{"compound": "gas-phase dissociative electron attachment e⁻ + InMe2(SiMe3) → InMe2 + SiMe3⁻", "method": "B2GP-PLYP-D3(BJ)//ωB97X-D3(BJ)", "remark": "not checked against measurements", "0 K thermochemical threshold energy [eV]": 1.88}